Calculated properties

| formula | space group | method | density of electronic states at εF [per eV per atom] |
|---|---|---|---|
| trigonal Fe8Mo3Ti | P3m1 | DFT (r2SCAN) | 0.71 |
| Sc2Cr4Ge5 | Ibam | DFT (r2SCAN) | 0.43 |
| trigonal Ti3InSe6 | P-3m1 | r2SCAN+rVV10 | 0.37 |
| Ti4C2AsSe | P-6m2 | DFT (r2SCAN) | 0.40 |
| tetragonal Pd9CrZr2 | P4/mmm | DFT (r2SCAN) | 0.38 |
| Ca3TaNb2N6 | C2/m | DFT (r2SCAN) | 0.38 |
| trigonal W2V4Nb3 | P-3m1 | DFT (r2SCAN) | 1.19 |
| Ba3Sr3Ca | C2/m | DFT (r2SCAN) | 1.10 |